HSE run on wurtzite AlN (space group P6₃mc, no. 186), rhenium incorporated on the aluminum sublattice (Re(Al)), μ_tot(q = 0) = 4 μB, μ_tot(q = -1) = 5 μB, q = 0 in a metastable atomic configuration finished: mass-weighted displacement ΔQ between the charge states (0/-1) = 3.37 amu^½ Å, largest displacement of an atom between the charge states (0/-1) = 0.26 Å
HSE run on diamond cubic Si (space group Fd3̄m, no. 227), zinc-zinc pair (Zn(Si)–Zn(Si)), net magnetization 1 μB (q = -1), 0 μB (q = -2) finished: mass-weighted displacement ΔQ between the charge states (-1/-2) = 0.95 amu^½ Å, largest displacement of an atom between the charge states (-1/-2) = 0.05 Å